DFT (r2SCAN) run on trigonal HgCd₂Mg₃Se₆ [P3m1], at a pressure of 4 GPa finished: theoretical smallest direct gap = 1.318 eV